Calculated properties

La₄As₂TeSe (P2/m) was studied in r²SCAN+rVV10, where its second-order elastic constant C11 equals 120 GPa, its second-order elastic constant C12 equals 36.5 GPa, its second-order elastic constant C13 equals 53.0 GPa, its second-order elastic constant C22 equals 120 GPa, its second-order elastic constant C23 equals 52.8 GPa and its second-order elastic constant C33 equals 99.1 GPa.

DyOsB2 (Pnma) was studied in DFT (r2SCAN), where its second-order elastic constant C44 equals 174 GPa, its second-order elastic constant C55 equals 151 GPa and its second-order elastic constant C66 equals 108 GPa.